formula & space group & functional & result \\
\hline
U$_{4}$TiO$_{4}$Se$_{4}$ & C2/m, No. 12 & r2SCAN & minimum titanium–oxygen bond distance d$_{min}$ 1.97 Å; minimum uranium–oxygen bond distance d$_{min}$ 2.28 Å; minimum titanium–selenium bond distance d$_{min}$ 2.70 Å; minimum uranium–selenium bond distance d$_{min}$ 3.04 Å \\
Na$_{2}$CO$_{3}$·10H$_{2}$O & Cc, No. 9 & r2SCAN+rVV10 & minimum hydrogen–oxygen bond distance d$_{min}$ 0.97 Å; minimum carbon–oxygen bond distance d$_{min}$ 1.28 Å; minimum sodium–oxygen bond distance d$_{min}$ 2.37 Å \\